* bare Cu(110), reaction MoCl5 → MoCl5* (between the inhibitors) at a full inhibitor layer of aniline (bound by aniline → C6H6N* + ½ H2; 3.7 per nm²), 1.08 nm² cell, gas at 10 Pa: transition-state theory on rev-vdW-DF2//r2SCAN+rVV10 (remark: not checked against measurements; each molecule is taken to wait as the bound ion; from a constrained structure, not a true saddle; the adsorbed precursor is ionized, so this holds only at about one per cell; the top may be a constrained point on the way into the layer; with estimated vibrations) Arrhenius activation energy Ea with the adsorbed state as initial state, T = 400 °C 0.50 eV, lg(k/s⁻¹) for the reaction starting from the adsorbed state, 400 °C 8.4, log10 of the forward turnover frequency in s⁻¹ at 400 °C, neglecting the reverse reaction 3.3